First-principles data

SrAgZn₂Ge [Imm2, orthorhombic]
functional: r²SCAN
interband ε2 (0.5 eV): 21
interband ε2 (0.75 eV): 19
interband ε2 (1 eV): 11
interband ε2 (1.25 eV): 14
interband ε2 (1.5 eV): 16
interband ε2 (2 eV): 17

AuGeBi [C2, monoclinic]
functional: r2SCAN+rVV10
interband ε2 (0.5 eV): 32
interband ε2 (0.75 eV): 26
interband ε2 (1 eV): 25
interband ε2 (1.25 eV): 33
interband ε2 (1.5 eV): 51
interband ε2 (2 eV): 35

Zr₆NS [R32, rhombohedral]
functional: r²SCAN
interband ε2 (0.5 eV): 54
interband ε2 (0.75 eV): 43
interband ε2 (1 eV): 35
interband ε2 (1.25 eV): 28
interband ε2 (1.5 eV): 25
interband ε2 (2 eV): 19

Sc₂NiAu₃ [P4mm, tetragonal]
functional: r²SCAN
interband ε2 (0.5 eV): 23
interband ε2 (0.75 eV): 15
interband ε2 (1 eV): 15
interband ε2 (1.25 eV): 13
interband ε2 (1.5 eV): 12
interband ε2 (2 eV): 13

La₂Ag₃ [Fdd2, orthorhombic]
functional: r²SCAN
interband ε2 (3 eV): 6.4
interband ε2 (5 eV): 5.3

Sr₂Mg₂Pd [C2/c, monoclinic]
functional: r²SCAN
interband ε2 (0.5 eV): 86
interband ε2 (0.75 eV): 53
interband ε2 (1 eV): 33
interband ε2 (1.25 eV): 22
interband ε2 (1.5 eV): 15
interband ε2 (2 eV): 8.1

TiCuAuIn [F4̄3m, cubic]
functional: r²SCAN
interband ε2 (0.5 eV): 29
interband ε2 (0.75 eV): 27
interband ε2 (1 eV): 23
interband ε2 (1.25 eV): 22
interband ε2 (1.5 eV): 17
interband ε2 (2 eV): 13

SrIrGa3 [Cmcm]
functional: r²SCAN
interband ε2 (3 eV): 11
interband ε2 (5 eV): 7.0

NbV₂Si [Cmcm, orthorhombic]
functional: r²SCAN
interband ε2 (0.5 eV): 56
interband ε2 (0.75 eV): 51
interband ε2 (1 eV): 41
interband ε2 (1.25 eV): 35
interband ε2 (1.5 eV): 27
interband ε2 (2 eV): 25

Y₂Rh₂Al [Immm, orthorhombic]
functional: r²SCAN
interband ε2 (3 eV): 17
interband ε2 (5 eV): 7.0

LaAl [Cmcm, orthorhombic]
functional: r²SCAN
interband ε2 (0.5 eV): 56
interband ε2 (0.75 eV): 54
interband ε2 (1 eV): 52
interband ε2 (1.25 eV): 41
interband ε2 (1.5 eV): 29
interband ε2 (2 eV): 26

YPd₃Sn₂ [P6₃/mmc, hexagonal]
functional: r²SCAN
interband ε2 (3 eV): 9.6
interband ε2 (5 eV): 6.5

Y5SiTe5 [C2/m]
functional: r2SCAN+rVV10
interband ε2 (0.5 eV): 2.0
interband ε2 (0.75 eV): 1.3
interband ε2 (1 eV): 1.7
interband ε2 (1.25 eV): 2.3
interband ε2 (1.5 eV): 5.2
interband ε2 (2 eV): 5.2

SrMg₂Cu₄ [I4/mcm, tetragonal]
functional: r²SCAN
interband ε2 (0.5 eV): 84
interband ε2 (0.75 eV): 42
interband ε2 (1 eV): 29
interband ε2 (1.25 eV): 19
interband ε2 (1.5 eV): 14
interband ε2 (2 eV): 8.3

LaAuGa₄ [P2₁/m, monoclinic]
functional: r²SCAN
interband ε2 (0.5 eV): 117
interband ε2 (0.75 eV): 79
interband ε2 (1 eV): 50
interband ε2 (1.25 eV): 37
interband ε2 (1.5 eV): 30
interband ε2 (2 eV): 25

HfPd₅Pt₆ [P2/m, monoclinic]
functional: r²SCAN
interband ε2 (0.5 eV): 123
interband ε2 (0.75 eV): 69
interband ε2 (1 eV): 47
interband ε2 (1.25 eV): 39
interband ε2 (1.5 eV): 32
interband ε2 (2 eV): 23

La₂CuZn₃Al₄ [P4̄m2, tetragonal]
functional: r²SCAN
interband ε2 (3 eV): 15
interband ε2 (5 eV): 8.4

CuAu₄Zn₃ [I4/mmm, tetragonal]
functional: r²SCAN
interband ε2 (0.5 eV): 35
interband ε2 (0.75 eV): 21
interband ε2 (1 eV): 8.5
interband ε2 (1.25 eV): 4.1
interband ε2 (1.5 eV): 2.6
interband ε2 (2 eV): 3.3

Ti3Co2Ag [P4/mmm]
functional: r²SCAN
interband ε2 (0.5 eV): 74
interband ε2 (0.75 eV): 50
interband ε2 (1 eV): 24
interband ε2 (1.25 eV): 23
interband ε2 (1.5 eV): 20
interband ε2 (2 eV): 15

In₅Bi [C2/m, monoclinic]
functional: r²SCAN
interband ε2 (3 eV): 7.0
interband ε2 (5 eV): 1.7

RhPd2Al3 [P4/mmm]
functional: r²SCAN
interband ε2 (3 eV): 6.7
interband ε2 (5 eV): 5.3

Fe₃GaAs [P6̄m2, hexagonal]
functional: r²SCAN
interband ε2 (3 eV): 11
interband ε2 (5 eV): 8.7

SrY₂Al₉ [R3̄m, rhombohedral]
functional: r²SCAN
interband ε2 (3 eV): 18
interband ε2 (5 eV): 4.9

SrAg₁₀Al₂ [Fmmm, orthorhombic]
functional: r²SCAN
interband ε2 (3 eV): 4.0
interband ε2 (5 eV): 4.1